Calculated properties

1. a free-standing (100) film of 6 cation layers cut from polar orthorhombic (Pca21) Hf0.5Zr0.5O2, polar axis c, Hf and Zr in alternate planes, 1×2 cell, bare, doped with 1 Ca for Hf and 1 O vacancy per 51 Å² cell, dopants in the second cation layer at the face with the lower vacuum level before doping: one-shot HSE06 on r2SCAN+rVV10 orbitals and geometries (remark: not checked against measurements; includes a move of the O vacancy to the surface) Ca incorporation energy per Ca (rock-salt CaO in, monoclinic HfO2 out) 0.520 eV per Ca
2. anatase TiO2 (101) (bulk I41/amd, free-standing slab, 6 cation layers), (2×1) slab cell, clean, 1 Ca-for-Ti substitution and 1 V_O per 39 Å² surface unit cell, dopants in the surface cation plane: one-shot HSE06 on r2SCAN+rVV10 orbitals and geometries (remark: not checked against measurements) solution energy (taking up rock-salt CaO and giving off rutile TiO2) 0.300 eV per Ca